DFT results

TiC6 [P6/mmm], double counting: fixed, bands: r2scan, kelvin: 600
functional: r2SCAN+DMFT at 600 K with a fixed double counting
spectral weight on magnetic ions normalised to the total at the poorer edge of the DMFT energy gap, assigned 0 if there is no gap or a broad band sets it: 0.00 %

Ti2Fe2RhSn [P-3m1], double counting: fixed, bands: pbesol, kelvin: 600
functional: PBEsol+DMFT at 600 K with a fixed double counting
spectral weight on magnetic ions normalised to the total at the poorer edge of the DMFT energy gap, assigned 0 if there is no gap or a broad band sets it: 0.00 %